r2SCAN+rVV10 predicts that Al3RhRu2 (Cmmm) has a formation enthalpy of -0.88 eV/atom.